Simulation summary

## NiPtCu₆ (No. 123)
EAM (force field) results
volume: 12 Å³/atom

## InGaSe₂ (No. 44)
r2SCAN+D3(BJ) results
volume: 27 Å³/atom